First-principles data

GGA-PBE gives boron replacing carbon (B_{C}) (site 2 of 2) in V4AlC3 MAX phase (x_B = 5.56%) a unit-cell parameter a of 2.922 angstrom, a cell length c of 22.80 angstrom, an average distance from the dopant site to its 6 nearest neighbors of 2.125 angstrom and a volume change per atom of 0.270 %.
PW91 gives a (100) surface slab of Pd3In intermetallic (approximately 8 Å in thickness, {110}-oriented with respect to the parent tetragonal axes) a calculated band gap E_g of 0.00 eV.
revPBE predicts that the (11-20) face of hexagonal MoP (thickness t = 6.4 Å) has a vacuum work function of 4.56 eV.
PET-OMat-S+D3(BJ) (machine-learned potential) predicts that a neutral manganese-on-tellurium antisite (Mn_{Te}) in MnBi2Se2Te2 [R-3m, No. 166] (28-atom cell, chemical potentials of the pure elements) has a formation energy of 2.25 eV.